Calculated properties

We ran rev-vdW-DF2 on Ir(CH2CHCH2)(CH2CHCH)* → Ir(CH2CHCH2)* + CH2CHCH* on Ir(211) and found that its r(Ir···C) of the scissile bond in the transition structure is 2.45 Å, its ν‡ (magnitude of the imaginary frequency, fixed slab) is 109 cm⁻¹, its q_ads(TS), net Bader charge is -0.30 e and its E_ZPE(TS) − E_ZPE(IS) is -0.04 eV.